Computed values

A neutral Cs self-interstitial in CsVS2O8 (P-3) (36-atom host supercell) was studied in r2SCAN, where its net spin magnetization integrated over the cell equals 7 μB and its largest on-site spin moment equals 2.138 μB.
Within PBEsol, a neutral Sc-site vacancy in ScCr2AlO6 (R3) (40-atom host supercell) is found to have a net spin magnetization integrated over the cell of 21 μB and a largest on-site spin moment of 2.496 μB.
Within SCAN+rVV10, a neutral S vacancy in Ba4Bi2S (C2/m) (28-atom cell) (remark: doubtful) is found to have a net spin magnetization integrated over the cell of 0.228 μB and a largest on-site spin moment of 0.021 μB.
Within PBEsol, Ag replacing Ca in Ca2SnO4 (Pbam) (1-in-8 replacement) is found to have a net spin magnetization integrated over the cell of 1 μB and a largest on-site spin moment of 0.401 μB.
A neutral I-site vacancy (site 2 of 4) in TlAlI4 (P2_1/c) (24-atom host supercell) was studied in LDA, where its net spin magnetization integrated over the cell equals 1 μB and its largest on-site spin moment equals 0.688 μB.
Within r²SCAN+D3(BJ), Cl substituting for O in Cs3MoO3F3 (R3) (1 in 9) is found to have a net spin magnetization integrated over the cell of 1 μB.
Within revTPSS, S replacing Br in LiBrF4 (I-4) (x_S = 25%) is found to have a net spin magnetization integrated over the cell of 1 μB and a largest on-site spin moment of 0.416 μB.
Within optPBE-vdW, a neutral Ga-site vacancy (site 2 of 4) in Ga4Al2P5As (P3m1) (36-atom host supercell) (remark: doubtful) is found to have a net spin magnetization integrated over the cell of 0.977 μB.
Mg replacing Si in orthorhombic SiS2 (1-in-12 replacement) was studied in r²SCAN+D3(BJ), where its net spin magnetization integrated over the cell equals 2 μB and its largest on-site spin moment equals 0.203 μB.
Si substituting for Se (site 1 of 3) in Ag3PSe4 (Pmn21) (12.5% Si) was studied in PBEsol (remark: doubtful), where its net spin magnetization integrated over the cell equals 0.234 μB and its largest on-site spin moment equals 0.050 μB.
A neutral Al vacancy (next to 4 As) in Al6PAs5 (C222) (48-atom cell) was studied in TASK, where its net spin magnetization integrated over the cell equals 2.995 μB and its largest on-site spin moment equals 0.328 μB.
N replacing O in scheelite-type CaMoO4 (x_N = 12.5%) was studied in mBJ, where its net spin magnetization integrated over the cell equals 1 μB and its largest on-site spin moment equals 0.578 μB.